DFT results

At the r2SCAN+rVV10 level, tricarbonyl(trimethylenemethane)ruthenium adsorbed on a full inhibitor layer of benzoic acid (bound by PhCOOH → C7H5O2* + ½ H2; 5.6 per nm²) on clean (100)-oriented TiN surface (1.78 nm² surface unit cell) (remark: not checked against measurements) shows an adsorption energy for molecular (undissociated) adsorption, negative if favorable of -0.43 eV.

At the ωB97M-V//r2SCAN+rVV10 level, MoCl5 adsorbed on HfO₂(1̄11) (monoclinic, hydroxylated, terminal OH 2.3/nm², bridging OH 2.3/nm²) (1.31 nm² surface unit cell) (remark: not checked against measurements; includes a rearrangement of the surface) shows an adsorption energy for molecular (undissociated) adsorption, negative if favorable of -3.44 eV.

At the rev-vdW-DF2//r2SCAN+rVV10 level, (cyclopentadienyl)tris(dimethylamido)zirconium adsorbed on a full inhibitor layer of aniline (bound by aniline → C6H6N* + ½ H2; 2.7 per nm²), less one molecule per cell, on clean W(110) surface (1.48 nm² surface unit cell) (remark: not checked against measurements) shows an adsorption energy for molecular (undissociated) adsorption, negative if favorable of -1.45 eV.

According to optB88-vdW//r2SCAN+rVV10, H2 adsorbed on methylated amorphous SiO2 (a model of SiOCH), with 2.8 Si-CH3 and 1.4 OH per nm², carrying the product of O-H* + Ru(dmpd)2 → O-Ru(dmpd)* + Hdmpd (1.45 nm² surface unit cell) (remark: not checked against measurements; one patch of a glass that a learned potential made; the precursor's own reaction is doubtful; the slab may have a lower form) has an adsorption energy for molecular (undissociated) adsorption, negative if favorable of -0.51 eV.